DFT results

| compound | case | method | remark | result |
|---|---|---|---|---|
| amorphous-phase InGaZnO₄ | O atom (neighbours Zn at 1.92 Å (which has 5 O), Zn at 2.00 Å (4 O), In at 2.09 Å (6 O), In at 2.51 Å (6 O); 2.52 Å from the defect) at interstitial H (charge 0; as H on metal; nearest metals Zn at 1.7 Å, In at 2.1 Å, In at 2.7 Å, In at 3.1 Å and Ga at 3.3 Å) | HSE06 on r2SCAN geometries | a learned potential made the glass; the structure isn't a minimum in HSE06; this form is never the stable one in HSE06 | isotropic hyperfine interaction constant of the ¹⁷O nucleus -31.7 MHz; ¹⁷O hyperfine principal value (smallest in magnitude) -13.5 MHz; principal ¹⁷O hyperfine coupling constant of intermediate magnitude -13.6 MHz; largest-magnitude ¹⁷O A-tensor principal component -68.1 MHz |
| α-quartz SiO2(0001) with 9.7 geminal silanols per nm² | etch step (*O)2Si(OH)2 + H2O(g) + H2O(g) → (*O)Si(OH)3 + *OH + H2O(g) (H2O breaking the Si-O back bond, with a second H2O as the proton's relay), 1.44 nm² cell | HSE06-D3(BJ)//r2SCAN+rVV10 with a CCSD(T) cluster correction | not checked against measurements; a better way to the gas may need less | desorption energy of the gas-phase product 0.56 eV |